DFT results

* barium bismuth oxide Ba3Bi2O (space group Cmcm, orthorhombic): r²SCAN+rVV10 bulk modulus K 33 GPa
* calcite-type NaNO3: DFT (r2SCAN) ρ 2.32 g/cm3, energy relative to competing phases -249 meV per atom, cohesive energy per atom 3.88 eV/atom; vs lab value: density 2.261 g/cm³ (soda-niter), cohesive energy 3.7216 eV per atom (enthalpy of atomisation at 298.15 K)
* intermetallic CaNi47Cu16 (space group I4/mmm, tetragonal): DFT (r2SCAN) maximum local magnetic moment 0.70 μB, spontaneous magnetization 0.44 T, magnitude of the spin polarization at the Fermi level 59 %, energy of the lowest non-ferromagnetic order relative to the ferromagnetic state 14 meV per magnetic atom
* CdIn2Se2S2 (space group F-43m): DFT (r2SCAN) ρ 5.36 g/cm3, energy relative to competing phases 23 meV per atom, cohesive energy per atom 3.15 eV/atom
* Ba5(PO4)3Cl (space group P63/m, hexagonal): hybrid DFT (HSE06) calculated smallest direct gap 6.90 eV, calculated energy gap including spin-orbit interaction 6.85 eV, ρ 4.72 g/cm3, energy relative to competing phases -29 meV per atom; vs lab value: density 4.83 g/cm³ (alforsite, apatite type)
* Ag4Ga3Ru(SO4)8 (space group C2/m, monoclinic): r²SCANh (remark: the magnetic order is undecided) magnetic moment 0.02 μ_B/atom
* calcium zirconium oxide Ca2ZrO4 (space group Pbam, orthorhombic), Cl(i) defect: the study of a defect (r²SCAN, against HSE06's band edges) ΔEf of the defect at midgap under optimal growth conditions for its formation 2.87 eV, interstitial E_f at EF = Eg/2 (elemental chemical potential) 1.42 eV
* intermetallic NbW8 (space group R-3, rhombohedral), (2-1-13) face: DFT (r2SCAN) surface energy γ 3.43 J/m^2
* intermetallic Er2Os (space group Pnma, orthorhombic), (112) face: DFT (r2SCAN) surface energy γ 1.24 J/m^2
* Hf15SiO32 (space group P1, triclinic): hybrid DFT (HSE06) calculated energy gap including spin-orbit interaction 5.86 eV
* protactinium vanadium oxide PaVO5 (space group Pbcm, orthorhombic), ion: Cu, by: interstitial, directions: 1: a search for hops corrected in HSE06 (with a learned potential, which alone relaxed some or all structures) (remark: here with no correction for the supercell's size) lowest barrier to long-range interstitial Cu migration with the HSE06 hybrid functional 0.62 eV
* BiPS4 (space group Ibca, orthorhombic): r²SCAN+rVV10 formation energy -0.39 eV/atom